* InGaZnO₄ (amorphous, quench rate = 270 K/ps), In atom (neighbours O at 2.09, 2.11, 2.18, 2.20 and 2.31 Å; nearest metal Ga at 2.86 Å; 2.78 Å from the defect) at an O vacancy (charge +1; the missing O was bonded to 2 In, 1 Ga and 1 Zn; nearest metals In at 1.9 Å, Zn at 2.3 Å, In at 2.8 Å, Ga at 3.3 Å and Ga at 3.4 Å): HSE06 on r2SCAN geometries (remark: not checked against measurements; a learned potential made the glass; it may ionize in a larger cell; this method's Ga and In couplings were 30 to 70% too small in two measured radicals; the isotropic part lacks core polarization; this form is never the stable one in HSE06) isotropic hyperfine interaction with the indium-115 nucleus 123 MHz, principal value of A(¹¹⁵In) with the smallest magnitude 121 MHz, A_mid(¹¹⁵In) (hyperfine principal value of intermediate magnitude) 122 MHz, ¹¹⁵In hyperfine interaction along the principal axis of strongest coupling 125 MHz